With TM, we obtain for Cd2SiGeN4 (I-4) (3 + 3 superlattice) a direction-averaged hole mass mh (harmonic mean) of 1.053 m₀.
Calculations on hexagonal ScCu2Ga3 (P6/mmm) with r²SCAN yield a mean density of states in a window of roughly ±0.4 eV centred on EF of 0.284 states/eV per atom.
With LDA, we obtain for orthorhombic UCo2Ni2Sn (Imm2) (1/1 SL) a cell volume per atom of 13.3 A^3/atom.
Calculations on tetragonal Ca2CuZn4Ge3 (P-4m2) with r²SCAN yield a cell length a of 4.127 Å, a c of 10.72 Å, a mass per unit volume of 5.668 g/cc, a mean NN distance of 2.620 Å and an average distance from Ca to its 16 nearest neighbors of 3.273 Å.